With ωB97X-D3(BJ), we obtain for the product complex of the gas-phase abstraction Ru(CH3)Cp(CO)2 + O → Ru(CH2)Cp(CO)2 + OH (triplet) a ΔS with respect to the free reactants at 298 K and 1 bar of -101.3 J/(mol K), a net charge of the first reactant fragment from Hirshfeld population analysis of 0.21 e and a total spin population on the atoms of the first reactant of 1.01. With transition-state theory on rev-vdW-DF2//r²SCAN+rVV10, we obtain for the etch step *IrF5 + *F → IrF6(g) (the Ir is an adatom, and takes F from the terrace) on Ir(111) whose terrace holds 8.8 F atoms per nm² (1.02 nm² cell) (remark: not checked against measurements; a lower path may exist; a structure isn't fully relaxed; its electronic state is in doubt; the path was followed in a higher electronic state; the products lie above the transition state) a log10(k [s⁻¹]) of the activated step at 25 °C of -11.5, a log10(k [s⁻¹]) of the activated step at 250 °C of -0.9 and a log10(k [s⁻¹]) of the activated step at 600 °C of 4.7.